DFT results

the reaction Ru(Me-amd)2(CO)2* → Ru(CH3NC(CH3)NCH2)(Me-amd)(CO)2* + H* on Ru(0001) precovered with 5.7 CO per nm² (1.59 nm² cell, Me-amd: N,N'-dimethylacetamidinate) was studied in optB88-vdW//rev-vdW-DF2 (remark: the same calculation in rev-vdW-DF2 missed its lab check on clean surfaces' barriers), where its intrinsic activation energy of the surface step, from the adsorbed reactant equals 0.65 eV and its E_a,app (from the gas-phase reactant) equals -3.63 eV.

HCOOH* → COOH* + H* on Mo(110) precovered with 2.9 (CH3)3CN/nm² (1.75 nm² cell) was studied in optB88-vdW//rev-vdW-DF2 (remark: the same calculation in rev-vdW-DF2 missed its lab check on clean surfaces' barriers), where its intrinsic activation energy of the surface step, from the adsorbed reactant equals 0.21 eV and its reverse barrier referenced to the products adsorbed separately equals 0.89 eV.

CH3CH(CH3)OH(a) → CH3C(CH3)OH(a) + H(a) on Ir(111) precovered with 1.9 hexafluoroacetylacetonato ligands/nm² (1.61 nm² cell, hfac: hexafluoroacetylacetonate) was studied in optB88-vdW//rev-vdW-DF2 (remark: the same calculation in rev-vdW-DF2 missed its lab check on clean surfaces' barriers; the barrier may be too low, as DFT didn't follow the whole path), where its intrinsic activation energy of the surface step, from the adsorbed reactant equals 0.58 eV.

Within rev-vdW-DF2, N2H4* → NH2NH* + H* on Rh(111) precovered with 3.0 PF3/nm² (1.01 nm² cell) (remark: this method missed its lab check on clean surfaces' barriers) is found to have an intrinsic activation energy of the surface step, from the adsorbed reactant of 0.96 eV, a reverse barrier referenced to the products adsorbed separately of 1.24 eV and a transition-state energy relative to that on the clean surface, both referenced to the gas phase of -0.13 eV.